First-principles data

Calculations on Ni3Fe (space group I4/mmm, tetragonal) with PBEsol yield a density of states within about 0.2 eV of the Fermi energy of 0.989 states/eV per atom, a ⟨vF⟩ of 2.420 10⁵ m/s, a DOS spin polarization near EF of -67.18 %, a largest local magnetic moment (spin contribution) of 2.741 μB and an energy relative to the R-3m phase of -59.13 meV per atom. In the lab, Fe0.25Ni0.75 (Pm-3m) shows an ordered moment of 3.1 μB (single crystal, for Fe, 300 K, atomically ordered, neutron scattering).
With r²SCAN, we obtain for InGe (space group F-43m, cubic) (external pressure of 4 GPa) a volume of 27.0 Å3/atom.
With PBE, we obtain for GaAlPSb (space group R3m) (-3% biaxial strain in the (10-10) plane) a volume of 24.5 Å3/atom.
With HSE06@PBE, we obtain for CaMgNH (space group I-4m2, tetragonal) a calculated VBM–CBM gap of 2.61 eV.
With PBE, we obtain for BaAl2HfO6 (space group Imm2, orthorhombic) a volume of 11.3 Å3/atom.
Calculations on hexagonal ErSi2 with LDA (remark: doubtful) yield a density of states within about 0.2 eV of the Fermi energy of 2.663 states/eV per atom, a ⟨vF⟩ of 0.953 10⁵ m/s and a DOS spin polarization near EF of -84.27 %.
With HSE06, we obtain for an ultrathin sheet of MoS2 (lattice fixed to that of MoSe2) a calculated lowest direct bandgap of 1.791 eV.
With BLYP, we obtain for Fe2CoPt (space group R3m, rhombohedral) (remark: doubtful: it includes the strain energy of another functional's geometry) a ΔHf of 0.01 eV per atom.